DFT results

GGA-PBEsol predicts that Cr2GeMnSe6 in R3 has an electronic DOS in a window of about ±0.4 eV centered on the Fermi energy of 0.446 states/eV per atom, a spin polarisation of the electronic states near the Fermi level of 19.49 % and a maximum local spin moment of 3.354 Bohr magnetons.

r²SCAN predicts that CoMo2RuTa4 in R-3m has an electronic DOS in a window of about ±0.4 eV centered on the Fermi energy of 0.402 states/eV per atom, a spin polarisation of the electronic states near the Fermi level of 26.95 % and a maximum local spin moment of 1.528 Bohr magnetons.

MVS predicts that the neutral point defect Sr_{i} in CuO6SrTe in P312 (27-site supercell) has an electronic DOS in a window of about ±0.4 eV centered on the Fermi energy of 0.137 states/eV per atom, a spin polarisation of the electronic states near the Fermi level of 59.86 %, a total spin magnetic moment of the cell of 5.001 Bohr magnetons and a maximum local spin moment of 0.925 Bohr magnetons.

HSE predicts that the neutral point defect v_{Sn} in ScSn2Zr3 in P-4m2 (24-site supercell) has an electronic DOS in a window of about ±0.4 eV centered on the Fermi energy of 0.692 states/eV per atom.

GGA-PBEsol predicts that the point defect Cu_{Mn} in GaMnRh2 in Fm-3m (on 1 of 8 sublattice sites) has an electronic DOS in a window of about ±0.4 eV centered on the Fermi energy of 0.629 states/eV per atom, a spin polarisation of the electronic states near the Fermi level of 62.43 %, a total spin magnetic moment of the cell of 29.1 Bohr magnetons and a maximum local spin moment of 3.498 Bohr magnetons.

GGA-PBEsol predicts that the point defect Sc_{Hf} in AsHfPTi in P-6m2 (on 1 of 8 sublattice sites) has an electronic DOS in a window of about ±0.4 eV centered on the Fermi energy of 0.353 states/eV per atom.

HSE gives the neutral point defect v_{Pd} in PdSr3 in Cmcm (24-site supercell) an electronic DOS in a window of about ±0.4 eV centered on the Fermi energy of 0.638 states/eV per atom.

r²SCAN gives Ge substituting for C in rock-salt TiC in Fm-3m (1 in 27) an electronic DOS in a window of about ±0.4 eV centered on the Fermi energy of 0.152 states/eV per atom.

GGA-PBEsol predicts that vanadium substituting for Mn in CoGeMn in P63/mmc (x_V = 16.7%) (remark: doubtful) has an electronic DOS in a window of about ±0.4 eV centered on the Fermi energy of 0.854 states/eV per atom, a spin polarisation of the electronic states near the Fermi level of -9.94 %, a total spin magnetic moment of the cell of 13.31 Bohr magnetons and a maximum local spin moment of 2.506 Bohr magnetons.

r²SCAN gives Co substituting for Ni in Y2IrNi in P4/mmm (1 in 8) an electronic DOS in a window of about ±0.4 eV centered on the Fermi energy of 0.530 states/eV per atom.

GGA-PBEsol gives Fe3Ir13 in Amm2 an electronic DOS in a window of about ±0.4 eV centered on the Fermi energy of 1.047 states/eV per atom, a spin polarisation of the electronic states near the Fermi level of 2.27 % and a maximum local spin moment of 2.168 Bohr magnetons.

BEEF-vdW gives a neutral In vacancy in InBi3Te4 in I4/mmm (40-atom cell) (remark: doubtful) an electronic DOS in a window of about ±0.4 eV centered on the Fermi energy of 0.503 states/eV per atom.

r²SCAN predicts that the neutral point defect v_{Zr} in Al8NiZr2 in P4/mmm (33-site supercell) has an electronic DOS in a window of about ±0.4 eV centered on the Fermi energy of 0.321 states/eV per atom.

r²SCAN+SOC predicts that the neutral point defect Ca_{La} in CaLaRuY2 in P4/mmm (30-site supercell) has an electronic DOS in a window of about ±0.4 eV centered on the Fermi energy of 0.911 states/eV per atom.

GFN1-xTB (tight binding) predicts that the neutral point defect v_{Ge} (site 2 of 6) in CGe6Si6Sn in P1 (28-site supercell) has an electronic DOS in a window of about ±0.4 eV centered on the Fermi energy of 0.212 states/eV per atom.

HSE gives the neutral point defect Mo_{W} (next to 9 Co, 1 Mo and 2 W) in Co3MoW2 in Pmm2 (36-site supercell) an electronic DOS in a window of about ±0.4 eV centered on the Fermi energy of 0.696 states/eV per atom.

r²SCAN predicts that the neutral point defect v_{P} (9-fold site) in MnPPd in P31m (27-site supercell) has an electronic DOS in a window of about ±0.4 eV centered on the Fermi energy of 0.513 states/eV per atom, a spin polarisation of the electronic states near the Fermi level of -9.87 %, a total spin magnetic moment of the cell of 28.92 Bohr magnetons and a maximum local spin moment of 3.377 Bohr magnetons.

v2-sregTM predicts that a neutral S vacancy (next to 1 Ga and 3 In) in In5GaS8 in I-4 (28-atom cell) has an electronic DOS in a window of about ±0.4 eV centered on the Fermi energy of 0.170 states/eV per atom.

HSE gives the neutral point defect v_{C} (next to 6 Hf) in C2Hf3Sn2Zr in P3m1 (32-site supercell) an electronic DOS in a window of about ±0.4 eV centered on the Fermi energy of 0.360 states/eV per atom.

HSE predicts that CuMg6Pd2 in P-3m1 has an electronic DOS in a window of about ±0.4 eV centered on the Fermi energy of 0.286 states/eV per atom.

r²SCAN+rVV10 gives tungsten ditelluride in Pmn21 an electronic DOS in a window of about ±0.4 eV centered on the Fermi energy of 0.225 states/eV per atom.

SOGGA11 predicts that the neutral point defect In_{Rh} in InRhSrZn in R3m (32-site supercell) (remark: doubtful: the average over energy may be far from the value at the Fermi level itself, and can even change the other way) has an electronic DOS in a window of about ±0.4 eV centered on the Fermi energy of 0.575 states/eV per atom.

HISS predicts that the point defect Be_{Cu} in auricupride (AuCu3) (on 1 of 24 sublattice sites) (remark: doubtful) has an electronic DOS in a window of about ±0.4 eV centered on the Fermi energy of 0.225 states/eV per atom.

HSE12 gives B2C6La in P6/mmm an electronic DOS in a window of about ±0.4 eV centered on the Fermi energy of 0.147 states/eV per atom.